Calculated properties

Formula  Space group  System  experiment  Functional  Remark  Result
orthorhombic CsRbSr2Cl6  #65  -  -  DFT-PBEsol  -  conduction-band effective mass 0.42 m₀
tetragonal HfTiCu2Ge4  #99  substitutional W on the Ti site, 1/4 substitution  -  DFT-HSE06  -  average DOS within approximately ±0.4 eV of the Fermi level 0.233 states/eV per atom
trigonal ZrNbMn4(10-10) surface  #164  film thickness 12.5 Å  -  DFT-HSE06  doubtful: it includes the strain energy of another functional's geometry  γ_surf 2.07 J/m^2
RhCu5  Cmmm  (100) surface, 5.5 Å film  -  HISS  -  E_vac − EF 4.67 eV
Ag11CuSn3Sb  Pmm2  neutral Ag interstitial, 32-atom cell  -  DFT-r2SCAN  -  average DOS within approximately ±0.4 eV of the Fermi level 0.241 states/eV per atom
monoclinic Ga2SSeTe(010) surface  #9  film thickness 13.7 Å  -  DFT-HSE06  -  calculated bandgap 1.75 eV
TiZr2TaSe8  C2/m  neutral Se vacancy (site 4 of 4), 24-atom cell, from the pure elements  -  MS-PBEl  doubtful: it includes the strain energy of another functional's geometry  defect formation energy 3.03 eV
LaScBi2O6  R3  Sn substituting for Bi (site 2 of 2), 1 in 6  -  r2SCAN+D3(BJ)-ATM  -  net spin magnetic moment per cell 1 μ_B; largest on-site spin moment 0.173 μ_B
orthorhombic magnesium metasilicate perovskite  -  substitutional In on the Mg site, 1/8 substitution  -  DFT-HSE06  -  substitution energy E_sub 6.83 eV
tetragonal Tl2MnCl2Br4(101) surface  #139  film thickness 22.8 Å  -  HISS  -  electron affinity χ 6.35 eV
tetragonal ScHfZnIn  #99  substitutional Hg on the Zn site, 1/8 substitution  -  DFT-r2SCAN  -  unit-cell parameter a 3.152 Å; c 8.071 Å; mean dopant–neighbour distance over the 12 closest atoms 3.021 Å; relative change in volume per atom 0.989 %
chalcopyrite CuGaSe2  I-42d  Tl substituting for Ga, 1 in 8  undoped CuGaSe2 (chalcopyrite, I-42d): band gap 1.68 eV (300 K)  DFT-HSE06  -  calculated maximum bandgap in the neighbourhood of the Fermi energy 1.039 eV; calculated electronic gap between occupied and empty levels 1.039 eV
tetragonal CdSn4Te5  #79  -  -  mTASK  -  average DOS within approximately ±0.2 eV of the Fermi level 0.084 states/eV per atom
triclinic Mg2ZnNiF8  #2  -  -  TPSS  -  calculated bandgap 2.39 eV
ThAu2In  -  thin (110)-oriented layer, thickness of about 12 Å, with substitution of the outermost Au by Pd  -  DFT-PBEsol  -  E_vac − EF 3.39 eV
cubic Y2PdGa  #225  -  -  HISS  -  average DOS within approximately ±0.4 eV of the Fermi level 0.447 states/eV per atom